First-principles data

optB88-vdW//rev-vdW-DF2 gives the reaction MoH2(EtCp)2* → MoH2(EtCp)* + (EtCp)* on Mo(110) precovered with 9.1 H per nm² (1.75 nm² cell) (remark: the same calculation in rev-vdW-DF2 missed its lab check on clean surfaces' barriers; only an estimate, as no saddle converged) an ETS relative to the gas-phase reactant of -3.79 eV and a difference in gas-referenced transition-state energy between the covered and clean surfaces (covered − clean) of 0.52 eV.
optB88-vdW//rev-vdW-DF2 gives HCOOH* → HCOO* + H* on acac-precovered Ru(0001) (2.5 acac/nm²) (1.59 nm² cell, acac: acetylacetonate) (remark: the same calculation in rev-vdW-DF2 missed its lab check on clean surfaces' barriers; any barrier to entering the layer is left out) an ETS relative to the gas-phase reactant of -0.45 eV.
rev-vdW-DF2 predicts that the reaction Ir(cod)(Cp)* → Ir(cyclo[CCHCHCHCH])(cod)* + H* on Ir(211) precovered with 7.7 CO per nm² (1.82 nm² cell, cod: 1,5-cyclooctadiene) (remark: this method missed its lab check on clean surfaces' barriers; the saddle has no imaginary mode on a rigid slab; the barrier may be too low, as DFT didn't follow the whole path; any barrier to entering the layer is left out) has an ETS relative to the gas-phase reactant of -0.78 eV.
optB88-vdW//rev-vdW-DF2 gives (CH3)3CNH2(ads) → CH3C(CH2)(CH3)NH2(ads) + H(ads) on MeCp-covered Rh(111) (1.9 MeCp/nm²) (in-plane cell area 1.57 nm²) (remark: the same calculation in rev-vdW-DF2 missed its lab check on clean surfaces' barriers; any barrier to entering the layer is left out) an ETS relative to the gas-phase reactant of -0.43 eV.